Simulation summary

Calculations on a C atom (bonded to 2 F and C, and to O of the surface) of intact adsorbed hexafluorobutadiene on pristine monoclinic HfO₂(001) (adsorbate coverage of 0.95 per nm²) with r2SCAN+rVV10 (remark: the surface is metastable, as it has a lower form; at best metastable, as a reacted form is lower; a bond of the surface opens) yield a shortest C–F bond length of 1.34 Å, a distance from C to its farthest bonded F neighbor of 1.48 Å, a d_C-C of 1.51 Å, a C–O(surf) bond length of 1.33 Å and a z − z(top heavy atom of the adsorbate-free surface) of 1.0 Å.
With r2SCAN+rVV10, we obtain for a C atom (bonded to 2 F and C, and to Ga of the surface) of intact adsorbed hexafluorobutadiene on bare GaAs(110) (coverage 0.74 per nm²) a shortest C–F bond length of 1.36 Å, a distance from C to its farthest bonded F neighbor of 1.40 Å, a d_C-C of 1.51 Å, a C–Ga(surf) bond length of 2.05 Å and a z − z(top heavy atom of the adsorbate-free surface) of 1.6 Å.